Calculated properties

r2SCAN+rVV10 run on Ga4TeSe2S [P3m1] finished: lowest optical phonon at the zone centre (negative if imaginary) = 25.16 cm⁻¹
rev-vdW-DF2 run on Sn8S2Se3Te3 [No. 25], -2% biaxial strain in the (010) plane finished: calculated band gap = 0.00 eV
PET-OMat-S (machine-learned potential) run on In2AlSb3 [No. 119] finished: elastic constant C44 = 27.58 GPa, Poisson's ratio (Hill average) = 0.282, Vickers hardness (empirical estimate) = 3.059 GPa, longitudinal speed of sound in a polycrystal = 3.648 km/s, transverse speed of sound in a polycrystal = 2.009 km/s, elastic Debye temperature = 205.2 K
PBE run on MgAgP [P-62m] (remark: without LO-TO splitting) finished: top optical phonon = 287 cm⁻¹
PBEsol run on RuNiCo [P3m1] (remark: doubtful) finished: volume = 11.6 Å³ per atom
PBE+D3(BJ) run on TiSn2S4Se2 [No. 164], +1.6% biaxial strain in the (0001) plane, other dimensions held finished: energy relative to the unstrained cell = 5.032 meV/atom, mean in-plane stress, positive in tension = 2.308 GPa
rev-vdW-DF2 run on ordered ReS1.5Se0.5 [No. 8] finished: calculated band gap = 0.00 eV
PET-MAD-S 1.6 (machine-learned potential) run on ScGaAlN3 [No. 156] finished: volume = 9.6 Å³ per atom
PBEsol run on Cu2MnGaSe4 [No. 82], +1% uniaxial strain along [001], other dimensions held finished: mean distance to the nearest neighbour = 2.397 Å, shortest distance from Ga to its first shell of neighbours = 2.435 Å, longest distance from Ga to its first shell of neighbours = 2.435 Å
SevenNet-l3i5 (machine-learned potential) run on Mg2Zn3O5 [R3m] finished: volume = 12.3 Å³ per atom
SevenNet-l3i5 (machine-learned potential) run on ScAl3O6 [No. 146] finished: lowest optical phonon at the zone centre (negative if imaginary) = 238.9 cm⁻¹
LDA run on CdHg2Zn5Se8 [No. 6] finished: calculated smallest direct gap = 0.263 eV